monoclinic barium strontium magnesium arsenide BaSr$_3$Mg$_2$As$_4$ [Cm]; HSE06; calculated E$_{gap}$: 1.68 eV
InGaAl2As2Sb2 [P2]; r2SCAN (remark: doubtful); CBM effective mass: 0.15 m_0
orthorhombic La-Pd-Ir-Mg compound La$_2$PdIrMg$_4$ [Amm2]; r2SCAN; lowest zone-centre optic mode frequency (negative when imaginary): 56.40 1/cm
MoRh [P4/mmm]; PET-OMAD-S (machine-learned potential); G$_{VRH}$: 141.9 GPa; polycrystalline Young's modulus (Hill): 361.1 GPa; elastic constant C$_{11}$: 521.1 GPa; elastic constant C$_{12}$: 88.46 GPa; elastic constant C$_{13}$: 176.9 GPa; elastic constant C$_{33}$: 449.2 GPa
trigonal Zr$_2$Pt$_2$Se$_7$Te [P3m1]; r²SCAN+D3(BJ) (remark: without LO-TO splitting); highest Γ-point phonon frequency: 264 1/cm
rhombohedral InAl$_3$As$_2$Sb$_2$ [R3m], at 1.5 GPa; HSE06; calculated E$_g$^dir: 1.192 eV
CaMgAsCl [R-3m]; MACE-MPA-0+D3(BJ) (machine-learned potential); lowest zone-centre optic mode frequency (negative when imaginary): 67.96 1/cm
TiIr4Pt [F-43m]; r²SCAN+SOC; near-Fermi-level density of states (DOS, window half-width ≈ 0.2 eV): 1.211 states/eV per atom
orthorhombic Hf$_2$Ti$_2$CN$_3$ [Pmmm]; OFR2; average volume per atom: 10.7 Å³/atom
BiPO4 [Cmcm]; PBEsol; lowest zone-centre optic mode frequency (negative when imaginary): 11.88 1/cm; Tr(κ$_L$)/3 at 300 K: 3.296 W/(m K); average κ$_L$ at 300 K (isotopically pure): 3.302 W/(m K)
Mg4SnSiO8 [I-4]; PBEsol; CBM effective mass: 0.37 m_0
SnSi5N8 [Pm]; r²SCAN+SOC; calculated E$_{gap}$: 3.54 eV
tetragonal Ti-Ir-Au compound Ti$_4$IrAu [P4/mmm], at the lattice parameters of Ti$_4$IrCu; PET-OMat-S (machine-learned potential); lowest zone-centre optic mode frequency (negative when imaginary): 80.39 1/cm
H3SBr [R3m], -1.5% uniaxial strain along [1-100]; optB88-vdW (remark: without LO-TO splitting); highest Γ-point phonon frequency: 2178 1/cm
monoclinic Al$_2$Si$_2$O$_7$ [C2/m]; sX-LDA; calculated E$_{gap}$: 7.02 eV
orthorhombic barium strontium sulfide Ba$_2$SrS$_3$ [Immm]; PBEsol; static dielectric constant: 14.1
Ca2SiSe2S2 [Cc]; HSE06; calculated E$_{gap}$: 3.80 eV
Ga6PAs4Sb [Pmm2]; r2SCAN; bulk modulus: 71 GPa
monoclinic K$_6$Au$_2$IBr$_3$ [C2]; r²SCAN+D4; CBM effective mass: 0.92 m_0
cubic Li-Mg-Cd compound Li$_2$MgCd [Fm$\bar{3}$m], at the lattice parameters of Li$_2$MgIn; r2SCAN; mean nearest-neighbour distance: 2.890 Å; average Cd-site bond length (8 nearest neighbors): 2.890 Å
cubic Hf-Ag-Zn compound HfAgZn$_2$ [F$\bar{4}$3m]; rSCAN; near-Fermi-level density of states (DOS, window half-width ≈ 0.2 eV): 0.332 states/eV per atom; avg. Fermi velocity v$_F$: 7.277 10⁵ m/s
tetragonal titanium vanadium carbide Ti$_2$V$_2$C$_3$ [I4/mmm]; PBEsol; lowest zone-centre optic mode frequency (negative when imaginary): 224.1 1/cm; phonon-limited basal-plane resistivity at 300 K: 30.91 uOhm cm; phonon-limited electrical resistivity ρ$_c$ at 300 K: 46.07 uOhm cm; λ$_e$-ph: 0.635; electron mean free path at 300 K: 2.869 nm
orthorhombic magnesium hafnium oxide MgHf$_2$O$_5$ [Cmcm]; r2SCAN; calculated E$_{gap}$: 5.42 eV
monoclinic Ga$_2$S$_2$Te [Cc], [100] axis strained uniaxially by -3%; PET-MAD-S 1.6 (machine-learned potential); lowest zone-centre optic mode frequency (negative when imaginary): 56.12 1/cm